Simulation summary

Compound	Symmetry	System	lab value	Functional	Result
HfZr3SSe7	P3m1	-	-	HSE06+D3(BJ)	computed minimum direct energy gap 1.492 eV; hole effective mass (harmonic mean over directions) 0.393 m₀
SrGa2O4	Fd-3m	-	-	r²SCAN	computed minimum direct energy gap 3.109 eV
Si	C2/m	+4.5% biaxial strain in the (001) plane	unstrained Si (Fd-3m): smallest direct gap = 3.48 eV	B3LYP	computed minimum direct energy gap 1.152 eV
BiGaWO6	P312	-	-	RS-DDH	computed minimum direct energy gap 3.032 eV
Si2CN4	Aea2	+2.4% uniaxial strain along [100]	-	HISS	computed minimum direct energy gap 6.680 eV; total energy per atom referenced to zero strain 3.866 meV atom⁻¹; tension-positive uniaxial stress 3.971 GPa
CsRbSe	F-43m	-	-	HSE	computed minimum direct energy gap 3.066 eV
Cd3SnS2Te2	P3m1	at 6 GPa	-	HSE	computed minimum direct energy gap 1.045 eV
B2 BaTe	-	-	-	HSE	computed minimum direct energy gap 1.728 eV